First-principles data

BiCsTe2 (space group P-3m1, No. 164) | HSE06 | calculated minimum direct band gap: 1.80 eV
Co3VTi2 (space group P63/mmc, No. 194) | PBEsol | formation enthalpy: -0.4 eV/atom
GaKGeS4 (space group Ama2, No. 40) | HSE06 | calculated energy gap: 3.7 eV
Ga2Sc3Si (space group Cmcm, No. 63) | r2SCAN | formation enthalpy: -0.8 eV/atom
anti-ReO3-type Na3N | HSE06 | calculated energy gap: 0.0 eV
CsZrF5 (space group P4/mmm) | r2SCAN | magnetic moment per atom: 0.0 μB/atom
Li2Mg2Mn3As4 (space group I-42m) | r2SCAN | cell volume per atom: 20 Å³ per atom
PtCo5 (space group P-62m, No. 189) | PBE | magnetic moment per atom: 1.5 μB/atom
K2Cs2OI2 (space group I4/mmm, No. 139) | diffusion Monte Carlo on cohesion (with LDA's fixed nodes, against r²SCAN+rVV10) | DMC correction to E_coh: -0.08 eV/atom
CuNi4Eu (space group P63/mmc, No. 194) | r2SCAN | formation enthalpy: -0.1 eV/atom
Mn2NaAsO6 (space group R3, No. 146), element: Na | r2SCAN | average Na binding energy: 3.02 eV/atom | average open-circuit voltage (OCV) for full sodium removal: 3.02 V | ΔV/V0 on Na insertion (V0 = volume of the Na-free host): 11.8 % | decomposition energy after full sodium extraction (negative if stable): 78 meV/atom | voltage averaged over the extraction of all sodium: 3.02 V
LaKO2 (space group R-3m, No. 166) | HSE06 | formation enthalpy: -2.7 eV/atom